Computed values

Rh6Cu5Sb in Cmmm was studied in DFT-r2SCAN, where its average atomic basin volume of rhodium from Bader analysis equals 15.5 Å³, its average atomic basin volume of copper from Bader analysis equals 10.6 Å³ and its average atomic basin volume of antimony from Bader analysis equals 14.6 Å³. strontium lanthanum scandium oxide (SrLaScO4) in I4mm, no. 107 was studied in r2SCAN with spin–orbit coupling, where its valence-band spin splitting Δv equals 32 meV and its spin splitting of the conduction band equals 0.00 meV. rubidium potassium palladium sulfide (RbKPdS2) in Imm2, no. 44 was studied in r2SCAN+rVV10, where its electron effective mass along a equals 0.46 m_e, its electron mass parallel to the b-axis equals 0.78 m_e and its electron effective mass along c equals 17 m_e. WP in P-6m2 was studied in DFT-r2SCAN, where its average atomic basin volume of tungsten from Bader analysis equals 14.0 Å³ and its average atomic basin volume of phosphorus from Bader analysis equals 14.9 Å³.